hexagonal ScHf (space group P6̄m2, no. 187)
functional: r2SCAN
net magnetic moment μ: 0.11 Bohr magnetons per atom

tetragonal YbAg₂ (space group I4/mmm, no. 139)
functional: r2SCAN
net magnetic moment μ: 0.00 Bohr magnetons per atom